Computed values

## Tm-substituted polar orthorhombic Hf0.5Zr0.5O2 with Tm on 6.25% of cation sites and 1.56% of the O sites vacant to compensate it, stress-free, one quasi-random Hf15Zr15Tm2O63 cell, single domain, axis 1 the long one and 3 along the polarization as counted from fluorite
LDA results
remark: not checked against measurements
C11: 397 GPa
C22: 392 GPa
C33: 382 GPa
C23: 135 GPa
C13: 134 GPa
C12: 167 GPa

## Sn-doped polar orthorhombic ZrO2 (Pca2₁) with Sn on 6.25% of cation sites, (111) film at 0% biaxial strain, one quasi-random Zr30Sn2O64 cell, single domain, axis 1 the long one and 3 along the polarization as counted from fluorite
r²SCAN+rVV10 results
remark: not checked against measurements
C11: 334 GPa
C22: 378 GPa
C33: 365 GPa
C23: 118 GPa
C13: 88 GPa
C12: 128 GPa

## Zn/W co-substituted wurtzite GaN with cation-site fractions of 37.5% Zn and 12.5% W, stress-free, one quasi-random Ga24Zn18W6N48 cell, single domain
HSE results
remark: not checked against measurements
C11: 263 GPa
C12: 111 GPa
C13: 82 GPa
C33: 232 GPa
C44: 67 GPa

## La- and P-codoped o-HfO2 (Pca2₁), La at 3.12% and P at 3.12% of the cation sublattice, stress-free, one quasi-random Hf30LaPO64 cell, single domain, axis 1 the long one and 3 along the polarization as counted from fluorite
r²SCAN results
remark: not checked against measurements
C11: 325 GPa
C22: 366 GPa
C33: 367 GPa
C23: 134 GPa
C13: 106 GPa
C12: 125 GPa